Computed values

We ran r²SCAN on the vacancy–F complex (V(O)–F(O)) in bixbyite diindium trioxide (in the q = +1 charge state) and found that its Bader charge of one In atom 1.3 Å from the defect center is 1.35 e, its Bader charge of one O atom 2.1 Å from the defect center is -1.26 e, its average Bader charge of 2 In atoms 3.0 Å from the defect center (lower-valued of 2 types at that distance) is 1.78 e, its In Bader charge averaged over 2 atoms of the type with the higher signed value among 2 types 3.0 Å from the defect center is 1.94 e, its Bader charge of one O atom 3.0 Å from the defect center is -1.28 e and its O Bader charge (mean of 2 atoms, 3.2 Å from defect centre) is -1.27 e.
When a surface In atom (bonded to 5 O; 4.1 Å below the adsorbate-free surface's top heavy atom; one of 2 alike) beside the adsorbed product of the step O-H* + O-Mg(C5H5)* → (O)2Mg* + CpH (earlier: MgCp2 binds at O-H and loses Cp as CpH) on amorphous InGaZnO4 with 6.9 OH per nm² (coverage 0.86 per nm²) is calculated with r²SCAN on r²SCAN+rVV10 geometries (remark: one small patch, and a learned potential made the glass; the surface is metastable, as it has a lower form; the product may have lower forms), the In Bader charge (ground state) is 1.93 e, the Bader charge on core-ionised In, counting the hole's positive charge is 2.36 e and the spread of the In 3d5/2 initial-state shifts across like atoms (highest minus lowest) is 0.15 eV.